DFT results

We ran r2SCAN+rVV10 on KLiBa₂(O₂)F₄ in Cmc2₁ and found that its volume is 16.9 Å³ per atom. When the (11-23) face of titanium nitride (Ti₃N) in R-3c is calculated with r2SCAN meta-GGA, the surface energy is 2.23 J/m². We ran r2SCAN+rVV10 on cesium beryllium iodide (Cs₂BeI₄) in P2₁/m and found that its shear modulus is 5 GPa and its Young's modulus is 14 GPa. We ran r2SCAN+rVV10 on Cd₂Sb₃I in C2/c and found that its computed band gap is 1.13 eV. We ran r2SCAN+rVV10 on Ba₄MgTeO₈ in Cmmm and found that its magnetic moment is 0.00 μB per atom. We ran HSE06 hybrid DFT on W₂Te₃Se in Cmce and found that its computed least direct gap is 1.30 eV and its computed band gap with spin-orbit coupling is 1.00 eV. When the (112) face of Ta-W-Mo compound TaW₂Mo₂ in I4/mmm is calculated with r2SCAN meta-GGA, the surface energy is 3.54 J/m². When the (010) surface of Sr3Ru2O7 in Ccce is calculated with r2SCAN meta-GGA, the surface energy is 0.70 J/m². We ran r2SCAN+rVV10 on calcium hafnium nitride (CaHf₃N₄) in Pm-3m and found that its formation energy is -1.89 eV per atom. We ran PET-MAD corrected by r2SCAN, by classical dynamics on silver niobium sulfide (Ag₃Nb₄S₈) in P6₃mc (element: Ag, temperature: 600, vacancies: 0) and found that its log tracer diffusion coefficient of Ag (or its upper limit) at 600 K in the perfect crystal is -4.87 log₁₀ of cm²/s and its activation energy of Ag's diffusion in the perfect crystal, in dynamics under a potential corrected by DFT is 0.16 eV. We ran r2SCAN meta-GGA on a neutral Ca-site vacancy (V_Ca) in calcium gold silicide (Ca₂AuSi₃) in Fmmm and found that its change of the net moment by a vacancy is 0.00 μB. When NaTa12Nb4W5Se2 in P4/mmm is calculated with r2SCAN, for its lowest face, the surface energy is 0.33 J/m² and the work function is 2.34 eV. We ran the study of adsorption in HSE06 (starting from r2SCAN's structures) on the (001) surface of BiCuO2 in P21/m (slab: large) and found that its adsorption energy of CO by HSE06 is -0.05 eV. When Sc6Nb3C8 in P-31m is calculated with r2SCAN meta-GGA, the magnetic moment is 0.05 μB per atom. When nickel thorium oxide (Ni₂Th₁₃O₂₄) in P4/mmm is calculated with r2SCAN meta-GGA, the magnetic moment is 0.00 μB per atom. We ran r2SCAN+rVV10 on the (001) face of thallium copper scandium sulfide (Tl₅Cu₄Sc₁₀S₂₀) in P-1 and found that its surface energy is 0.54 J/m². When Cs2Na10Pt14Cu8Zn in C2/m is calculated with r2SCAN meta-GGA, the computed band gap is 0.00 eV. When GdBi₃₁O₁₆Se₃₂ in P1 is calculated with r2SCAN+rVV10, the density is 8.07 g/cm³, the energy above competing phases is 54 meV/atom and the cohesive energy is 3.49 eV/atom. When the (011) face of NaSr₂₃MnW₇N₃₂ in Cm (treated as non-magnetic) is calculated with r2SCAN meta-GGA, the surface energy is 0.63 J/m². We ran the study of a defect (r2SCAN+rVV10, against HSE06's band edges) on a Li-for-Zn substitution (Li_Zn) in Zn₄CrN₄S in I-4 and found that its defect's formation energy in mid-gap, under the growth that favours it is 1.33 eV. When barium tungsten sulfide (BaWS₄) in I4₁/a is calculated with HSE06+D3, the magnetic moment is 0.00 μB per atom. When bismuth vanadium sulfide (BiVS₃) in Pnma is calculated with r2SCAN+rVV10, the largest atomic moment is 1.69 μB, the magnetisation is 0.23 T and the lead of parallel spins over the best other order is 2 meV per magnetic atom. We ran r2SCAN meta-GGA on the (010) surface of Mg15AlTe8Se8 in Cm and found that its surface energy is 0.54 J/m². We ran r2SCAN+U, at the ground state's structure on Sr₃GeO₅ in P4/ncc and found that its estimated depth of Ce³⁺'s 5d level below the conduction band is 0.36 eV.